Computed values

compound	space group	case	method	remark	result
SrFe2P4	I4/mmm	neutral Sr vacancy, 28-atom cell	HSE03	-	mean density of states in a window of roughly ±0.4 eV centred on EF 0.431 states/eV per atom
LaAuS2	R-3m	-	HSE06	doubtful: two programs disagree under PBEsol	closest atom–atom distance 2.285 Å